Calculations on NpIr2 [R-3m] with DFT (r2SCAN) yield an enthalpy of formation of -0.7 eV atom⁻¹.